{"compound": "reaction between adsorbed Al(CH3CH(CH2)CH3)2 and adsorbed CuCl that yields adsorbed Al(CH3CH(CH2)CH3)2Cl and an adsorbed Cu atom on the Al-terminated (001) surface of θ-CuAl2", "method": "rev-vdW-DF2", "remark": "the saddle has no imaginary mode on a rigid slab; the surface itself rearranges", "stretched Cu-Cl bond length in the TS geometry (bond breaking) [angstrom]": 2.84, "d(Al–Cl) at the transition state for the incipient bond [angstrom]": 3.58, "change in forward activation energy on including zero-point energy [eV]": 0.01}